We ran MS-B86bl on La2Ni2Al in Immm and found that its energy of formation is -0.41 eV per atom. We ran SevenNet-0 (machine-learned potential) on InB3N4 in P-43m and found that its energy of formation is -0.22 eV per atom. When Al4Ta2Sc in I4/mmm is calculated with AM05, the energy of formation is -0.33 eV per atom. When HgCd2Be2Se5 in R3m is calculated with PET-OMat-S+D3(BJ) (machine-learned potential), the energy of formation is -0.43 eV per atom. We ran HSE06 on HfSiSe4 in I41/amd and found that its energy of formation is -0.84 eV per atom. We ran PBEsol on Ga2BN2P in Imm2 and found that its energy of formation is -0.48 eV per atom. When AuCs5S2Se in P4/mmm is calculated with HSE06 (remark: doubtful: it includes the strain energy of another functional's geometry), the energy of formation is -0.95 eV per atom. We ran LDA on Zn2Si in Fm-3m and found that its energy of formation is 0.12 eV per atom. When AlRu3Ta2 in P4/mmm is calculated with HSE06, the energy of formation is -0.75 eV per atom. We ran SevenNet-0 (machine-learned potential) on Al3Ga2PSb4 in R3m and found that its energy of formation is -0.21 eV per atom. When CaIrZn in Imma is calculated with PBEsol, the energy of formation is -0.40 eV per atom. We ran r2SCAN+D3(BJ) on BiSb3S4F4 in Pm and found that its energy of formation is -1.31 eV per atom. When Pt2Cu5Ag in I4/mmm is calculated with PET-OMAD-S (machine-learned potential), the energy of formation is -0.06 eV per atom. We ran r2SCAN+rVV10 on Y2Co2In in Immm and found that its energy of formation is -0.28 eV per atom. We ran rev-vdW-DF2 on ScLu3S8 in P1 (remark: doubtful: it includes the strain energy of another functional's geometry) and found that its energy of formation is -1.89 eV per atom. When Hg4CdMg2Te7 in R3m is calculated with r2SCAN, the energy of formation is -0.49 eV per atom. When VMgGe in P4/nmm is calculated with PET-MAD-S 1.6 (machine-learned potential), the energy of formation is -0.31 eV per atom. When Ta2MgC in R-3m is calculated with r2SCAN+SOC, the energy of formation is -0.35 eV per atom. We ran SCAN on Al4N3Sb in Pmm2 (remark: doubtful: it includes the strain energy of another functional's geometry) and found that its energy of formation is -0.95 eV per atom. When CuSrBaO2Se in I4/mmm is calculated with r2SCAN, the energy of formation is -2.03 eV per atom. When Sc2GeC in R3m is calculated with RPA@r2SCAN, the energy of formation is -0.68 eV per atom. We ran PBEsol on MoTl6O12 in R-3 and found that its energy of formation is -0.98 eV per atom. We ran optB86b-vdW on ZnHf5 in P-62m and found that its energy of formation is 0.00 eV per atom. We ran SCAN on Al7P2As3Bi2 in R3m (remark: doubtful: it includes the strain energy of another functional's geometry) and found that its energy of formation is -0.37 eV per atom. When HgMg3O4 in Pmmm is calculated with r2SCAN, the energy of formation is -2.20 eV per atom. We ran MACE-MPA-0+D3(BJ) (machine-learned potential) on NbTaCs2O6 in Amm2 and found that its energy of formation is -2.56 eV per atom. We ran PET-OMat-S (machine-learned potential) on PbGe2SeTe2 in P3m1 (remark: doubtful: it includes the strain energy of another functional's geometry) and found that its energy of formation is -0.23 eV per atom. We ran HSE06 on Hf2CO in P4/mmm and found that its energy of formation is -1.68 eV per atom. We ran r2SCAN+rVV10 on CrV7 in P-4m2 and found that its energy of formation is 0.08 eV per atom. When Al2Ga3InAs6 in Cm is calculated with PBEsol, the energy of formation is -0.32 eV per atom. We ran WC on GaRbH in R-3m and found that its energy of formation is -0.26 eV per atom. When PdSn3Ba in I4mm is calculated with r2SCAN+D3(BJ)-ATM, the energy of formation is -0.70 eV per atom.